Calculated properties

Y₄AsSb₂Se in Imma, Imma ordered phase, 46% dissimilar pairs by PET-OMat-S (machine-learned potential) => energy relative to the P2/m ordering -0.086 meV per atom